With HSE06 on r2SCAN geometries, we obtain for an O atom (bonded to 3 Ga; 2.99 Å from the defect) at interstitial H (charge -1; as a hydroxyl; nearest metals Ga at 2.4 Å, Ga at 2.6 Å, Ga at 2.6 Å, Ga at 2.7 Å and Ga at 2.8 Å) in amorphous Ga2O3 (remark: such values missed their lab check; a learned potential made the glass; metals trap two of the electrons; includes a lasting rearrangement of the glass) a quadrupole coupling C_Q of ¹⁷O of 5.89 MHz.
With HSE06 on r2SCAN geometries, we obtain for an O atom (neighbours Ga at 1.88 Å (which has 4 O), In at 2.18 Å (5 O), In at 2.25 Å (4 O), In at 2.34 Å (5 O); 2.6 Å from the defect) at an O vacancy (charge 0; the missing O was bonded to 3 In; nearest metals In at 1.9 Å, In at 2.0 Å, In at 2.6 Å, Ga at 2.7 Å and Ga at 3.2 Å) in In-Ga-Zn oxide (amorphous, 2:1:3 metal atomic ratio) (remark: such values missed their lab check; a learned potential made the glass) a quadrupole coupling C_Q of ¹⁷O of 3.13 MHz and a field-gradient asymmetry η of 0.55.
Calculations on an O atom (bonded to 2 Ga and 1 Zn; 2.78 Å from the defect) at an O vacancy holding one H (charge -1; as H on metal; the missing O was bonded to 2 Ga and 1 Zn; nearest metals Ga at 1.8 Å, Ga at 1.8 Å, Zn at 2.4 Å, Zn at 3.0 Å and Zn at 3.3 Å) in amorphous Ga-Zn oxide (Ga:Zn = 1:1) with r2SCAN (remark: such values missed their lab check; a learned potential made the glass; metals trap two of the electrons) yield a quadrupole coupling C_Q of ¹⁷O of 5.46 MHz and a field-gradient asymmetry η of 0.26.
With r2SCAN with semicore states, we obtain for an O atom (bonded to 1 Ga and 2 Zn at 1.84 to 1.95 Å) in Ga-Zn-O in the amorphous phase (Ga:Zn at. ratio 2:1) (defect-free, melt-quenched sample 4) (remark: such values missed their lab check; a learned potential made the glass) a quadrupole coupling C_Q of ¹⁷O of 5.31 MHz.